- tetragonal BiGaIn2 (P4/mmm): r²SCAN+rVV10 Ga quadrupolar coupling constant CQ (absolute value) 12.3 MHz, highest Ga NQR frequency 6.13 MHz, bismuth electric field gradient (Vzz) 11.1 ×10²¹ V/m², Bi-site field-gradient asymmetry parameter 0.00, Bi quadrupolar coupling constant CQ (absolute value) 113 MHz, highest Bi NQR frequency 18.8 MHz
- orthorhombic RhCoMg2As2 (Ibam): r²SCAN Co quadrupolar coupling constant CQ (absolute value) 13.9 MHz, highest Co NQR frequency 2.98 MHz, rhodium electric field gradient (Vzz) -1.28 ×10²¹ V/m², Rh-site field-gradient asymmetry parameter 0.00, arsenic electric field gradient (Vzz) -9.06 ×10²¹ V/m², As-site field-gradient asymmetry parameter 0.19